Computed values

Within r2SCAN+D3(BJ), In2Ga2Se3Te3 in P2/m is found to have a DOS within ~0.2 eV of E_F of 0.320 states/eV per atom.